First-principles data

rev-vdW-DF2 gives BH2Cl on the (111) surface of nickel (remark: this method missed its lab check) an adsorption energy (negative if bound) of -1.90 eV and a formation energy (against BH3(g), HCl(g) and H2(g)) of -2.85 eV. ωB97M-V//r2SCAN+rVV10 gives H2S on α-cristobalite SiO2 (101) with 4.9 Si-H groups per square nanometre (undissociated, 0.61 molecules/nm²) (remark: not checked against measurements) an adsorption energy (negative if bound) of -0.23 eV. HSE06 ΔSCF on r2SCAN geometries predicts that the Al-vacancy pair (Al_Hf–V_O) in HfZrO4 (space group Pc, No. 7) (polar orthorhombic phase, Hf and Zr in alternate (001) planes, charge -1, on the O site with 2 Hf at 2.13 to 2.25 Å and 2 Zr at 2.13 to 2.26 Å, atom: O with 1 Al at 1.93 Å, 2 Zr at 2.06 to 2.26 Å and 1 Hf at 2.57 Å, 1.9 Å from the defect) (remark: such values missed their lab check) has a core-level O 1s binding-energy shift (relative to the same site in the perfect crystal) of -0.58 eV and a core-level O 1s binding-energy shift (relative to the mean over O's sites in the perfect crystal) of -0.34 eV. optB88-vdW//r2SCAN+rVV10 gives HfCl4 adsorbed on a full inhibitor layer of 3-hexyne (bound by hexyne → C6H9* + ½ H2; 3.0 per nm²) on bare platinum(111) (1.67 nm² supercell) (remark: not checked against measurements) a molecular adsorption energy (negative if bound) of -0.63 eV. ωB97M-V//ωB97X-D3(BJ) predicts that gaseous Ni(OH)(acac) (name: (acetylacetonato)(hydroxo)nickel) (remark: not checked against measurements; a ground state's spin is unsure; spin-contaminated) has an adiabatic ionization energy of 8.49 eV. DFT (r2SCAN) predicts that an O atom (bonded to 1 In and 3 Zn; 3.61 Å from the defect) at an O vacancy holding one H (charge -1; as H on metal; the missing O was bonded to 2 Ga and 1 Zn; nearest metals Ga at 1.6 Å, Zn at 1.6 Å, Ga at 1.9 Å, Zn at 3.6 Å and Ga at 3.8 Å) in amorphous InGaZnO4 (remark: not checked against measurements; a learned potential made the glass; metals trap two of the electrons, and in HSE06 such forms are almost never as stable as charge +1; includes a lasting rearrangement of the glass; without the cell's charged background, about 0.2 eV higher per unit of positive charge; with the core hole its sign may differ) has an initial-state O 1s binding-energy shift (relative to its element's mean in the defect-free film) of 0.23 eV and an initial-state O 1s binding-energy shift (relative to the same atom without the defect) of -0.05 eV. rev-vdW-DF2 gives the reaction RhO(MeCp)* → RhO* + (MeCp)* on Rh(111) (remark: this method missed its lab check; close to its periodic image, so may depend on the cell's size; DFT didn't follow the whole path) an activation barrier from the adsorbed reactant of 0.70 eV. B2GP-PLYP-D3(BJ)//ωB97X-D3(BJ) gives the gas-phase dissociative electron attachment e⁻ + HfCpH2 → HfCpH + H⁻ (remark: not checked against measurements; a ground state's spin is unsure; a structure keeps a stray imaginary mode) a thermochemical threshold energy at 0 K of 2.59 eV.